Simulation summary

At the HSE06 level, RbAmO2(CO3) (P63/mmc) shows a calculated electronic band gap of 2.38 eV.
At the HSE06 level, Ag₇PS₆ (#198) shows a calculated electronic band gap of 1.97 eV.
At the HSE06 level, Rb₃SmTb₂S₆ (rubidium samarium terbium sulfide) (#12) (remark: 4f levels left out) shows a calculated electronic band gap of 3.16 eV.
At the HSE06 level, Na₂MgP₂O₇ (#155) shows a calculated electronic band gap of 6.17 eV.
According to HSE06, CsAg2SnCl8 (P-1) has a calculated electronic band gap of 0.74 eV.
According to HSE06, Li₂V₃WN₆ (lithium vanadium tungsten nitride) (#12) has a calculated electronic band gap of 0.00 eV.
According to r2SCAN, CuGa₃Cr₈Se₁₆ (copper gallium chromium selenide) (#115) has a calculated electronic band gap of 0.00 eV.
At the r2SCAN+rVV10 level, Ba10N5AtBr4 (R-3m) shows a calculated electronic band gap of 1.23 eV.